First-principles data

HSE06 hybrid DFT run on Fe1 Ge1 Mn2 N1 (I4/mcm, tetragonal) finished: largest atomic spin magnetic moment = 2.770 μ_B
GGA-PBEsol run on La2 O2 Sn3 Y4 (I4/mmm, tetragonal), neutral yttrium on the tin site (9-fold site), 33-atom cell, from the pure elements finished: formation energy = 3.6 eV
r2SCAN meta-GGA run on Mg3 Ni4 Sc1 (P4/mmm, tetragonal), (110) slab, 8.7 Å film finished: surface energy = 1.3 J m⁻²
HSE06 hybrid DFT run on lacunar spinel V₄GaSe₈ (F-43m, cubic), (001) slab, 10.0 Å film (remark: doubtful: the cells may differ in a second way, such as a distortion that only some of them made, so their differences needn't come from the stated change) finished: electron affinity = 4.9 eV
r2SCAN meta-GGA run on ScAlTe3 (R-3) finished: modulus of rigidity (Hill average) = 22.81 GPa, Young's modulus (Voigt–Reuss–Hill average) = 57.57 GPa, elastic constant C11 = 75.09 GPa, elastic constant C12 = 24.11 GPa, elastic constant C13 = 22.51 GPa, elastic constant C33 = 74.32 GPa
r²SCAN+D3(BJ) run on Ca1 Cd1 I4 (C2/m, monoclinic), selenium at the iodine position (next to 1 Ca and 2 Cd), 1 in 24 finished: substitution energy E_sub = 2.0 eV
HSE06 hybrid DFT run on MgAgZn2Se4 (I-42m) finished: density of states N(E) averaged over approximately E_F ± 0.4 eV = 0.447 states/eV per atom
WC run on Co3 Rh1 Ru1 (Cm, monoclinic) finished: magnetic moment = 0.8 μB/atom
r2SCAN meta-GGA run on ordered Ba₀.₅Sr₀.₅Mg₂Ti₂O₇ (Cm, monoclinic) finished: ΔE_f = -3.2 eV atom⁻¹
SCAN+rVV10 run on Hf1 Pd1 Si1 (Pnma, orthorhombic), neutral native palladium interstitial, 24-atom cell, from the pure elements (remark: doubtful: it includes the strain energy of another functional's geometry) finished: formation energy = 3.7 eV
DFT-LDA run on ScCo4Sb2 (P42/mnm), (100) surface, 3.6 Å film (remark: doubtful: it includes the strain energy of another functional's geometry) finished: surface energy = 1.8 J m⁻²
PBEsol+DMFT run on Al2 Cu1 Ni3 (P4/mmm, tetragonal) finished: max. long-lived d moment (PM state) = 0.053 μ_B, instantaneous d-shell moment (maximum over sites) = 0.950 μ_B, QP mass enhancement = 1.243